Simulation summary

Pb4MgSe5 (C2/m, monoclinic), temperature: 600, bands: hse06, carriers: holes, doping: 19
functional: r²SCAN's bands fitted to HSE06's (with spin-orbit coupling)
E_g used (HSE06+SOC): 0.51 eV

CdGe6Te7 (R3m, rhombohedral)
functional: r²SCAN's bands fitted to HSE06's (with spin-orbit coupling)
E_g used (HSE06+SOC): 0.82 eV

Se8S (C2, monoclinic), temperature: 600, bands: hse06, carriers: holes, doping: 19
functional: r²SCAN's bands fitted to HSE06's (with spin-orbit coupling)
E_g used (HSE06+SOC): 1.99 eV

MgTe9 (C2), temperature: 600, bands: hse06, carriers: holes, doping: 19
functional: r²SCAN's bands fitted to HSE06's (with spin-orbit coupling)
E_g used (HSE06+SOC): 0.83 eV

Cs2LiBi (P6_3/mmc, hexagonal), temperature: 600, bands: hse06, carriers: holes, doping: 19
functional: r²SCAN's bands fitted to HSE06's (with spin-orbit coupling)
E_g used (HSE06+SOC): 0.50 eV

Se2S (P2/c, monoclinic), temperature: 900, bands: hse06, carriers: electrons, doping: 19
functional: r²SCAN's bands fitted to HSE06's (with spin-orbit coupling)
E_g used (HSE06+SOC): 1.95 eV

BiSb3Te6 (R-3m, rhombohedral), temperature: 600, bands: hse06, carriers: holes, doping: 19
functional: r²SCAN's bands fitted to HSE06's (with spin-orbit coupling)
E_g used (HSE06+SOC): 0.14 eV

AgAuSiSe3 (Cc, monoclinic)
functional: r²SCAN's bands fitted to HSE06's (with spin-orbit coupling)
E_g used (HSE06+SOC): 2.11 eV

SnGeS2 (P2_1/m, monoclinic), temperature: 600, bands: hse06, carriers: electrons, doping: 19
functional: r²SCAN's bands fitted to HSE06's (with spin-orbit coupling)
E_g used (HSE06+SOC): 1.13 eV

BiGeTe3 (P-31m, trigonal), temperature: 900, bands: hse06, carriers: holes, doping: 19
functional: r²SCAN's bands fitted to HSE06's (with spin-orbit coupling)
E_g used (HSE06+SOC): 0.07 eV

HgAs2 (Pna2_1, orthorhombic), temperature: 900, bands: hse06, carriers: electrons, doping: 19
functional: r²SCAN's bands fitted to HSE06's (with spin-orbit coupling)
E_g used (HSE06+SOC): 0.93 eV

calcium polonide (P6_3/mmc, hexagonal), temperature: 900, bands: hse06, carriers: electrons, doping: 19
functional: r²SCAN's bands fitted to HSE06's (with spin-orbit coupling)
E_g used (HSE06+SOC): 1.34 eV

RbTlIn2Se4 (P4/nbm), temperature: 600, bands: hse06, carriers: electrons, doping: 19
functional: r²SCAN's bands fitted to HSE06's (with spin-orbit coupling)
E_g used (HSE06+SOC): 2.07 eV

KIn3Se4 (I422, tetragonal), temperature: 600, bands: hse06, carriers: electrons, doping: 19
functional: r²SCAN's bands fitted to HSE06's (with spin-orbit coupling)
E_g used (HSE06+SOC): 2.03 eV

Na2MgSi (P4/nmm)
functional: r²SCAN's bands fitted to HSE06's (with spin-orbit coupling)
E_g used (HSE06+SOC): 0.60 eV

TlIn3S3 (Pnnm), temperature: 600, bands: hse06, carriers: holes, doping: 19
functional: r²SCAN's bands fitted to HSE06's (with spin-orbit coupling)
E_g used (HSE06+SOC): 1.39 eV

vanadia (P4/n, tetragonal), temperature: 900, bands: hse06, carriers: electrons, doping: 19
functional: r²SCAN's bands fitted to HSE06's (with spin-orbit coupling)
E_g used (HSE06+SOC): 2.56 eV

AgCu3O2 (I4_132, cubic), temperature: 600, bands: hse06, carriers: holes, doping: 19
functional: r²SCAN's bands fitted to HSE06's (with spin-orbit coupling)
E_g used (HSE06+SOC): 1.56 eV

ScInS2 (R-3m), temperature: 600, bands: hse06, carriers: holes, doping: 19
functional: r²SCAN's bands fitted to HSE06's (with spin-orbit coupling)
E_g used (HSE06+SOC): 0.82 eV

Ag2Ga2Te3Se (C2, monoclinic)
functional: r²SCAN's bands fitted to HSE06's (with spin-orbit coupling)
E_g used (HSE06+SOC): 1.11 eV

MgCdSb2 (P212121), temperature: 300, bands: hse06, carriers: electrons, doping: 19
functional: r²SCAN's bands fitted to HSE06's (with spin-orbit coupling)
E_g used (HSE06+SOC): 0.79 eV

antimony monophosphide (Pnma, orthorhombic), temperature: 600, bands: hse06, carriers: electrons, doping: 19
functional: r²SCAN's bands fitted to HSE06's (with spin-orbit coupling)
E_g used (HSE06+SOC): 0.33 eV

half-Heusler ZrCoBi
functional: r²SCAN's bands fitted to HSE06's (with spin-orbit coupling)
E_g used (HSE06+SOC): 1.24 eV

CdZnSb2 (Pca2_1, orthorhombic), temperature: 600, bands: hse06, carriers: holes, doping: 19
functional: r²SCAN's bands fitted to HSE06's (with spin-orbit coupling)
E_g used (HSE06+SOC): 0.41 eV